First-principles data

single Ru adatom on 1L-WS2; r2SCAN+rVV10; distance to the closest S atom at the transition state for the easiest surface hop: 2.29 Å; height above the topmost atom of the clean surface at the saddle point of the lowest-barrier hop: 1.68 Å; Bader charge at the saddle point for the most favorable hop: 0.34 e; abs(m_s) of the adatom from Hirshfeld partitioning, saddle point of the lowest-barrier hop: 1.71 Bohr magnetons
a single Ru adatom on monolayer 1T-HfS2; r2SCAN+rVV10; d_min(adatom–S) at the lowest-energy adsorption site: 2.32 Å; h_ad at the global-minimum site (zero at the clean surface's outermost atom): 0.69 Å; Bader partial charge at the energetically preferred site: 0.24 e; adatom local spin magnetic moment, magnitude, by Hirshfeld analysis at the energetically most favourable site: 1.59 Bohr magnetons
single Pd adatom on 1L-MoS2; r2SCAN+rVV10; d_min(adatom–S) at the lowest-energy adsorption site: 2.32 Å; h_ad at the global-minimum site (zero at the clean surface's outermost atom): 1.31 Å; Bader partial charge at the energetically preferred site: 0.22 e; adatom local spin magnetic moment, magnitude, by Hirshfeld analysis at the energetically most favourable site: 0.00 Bohr magnetons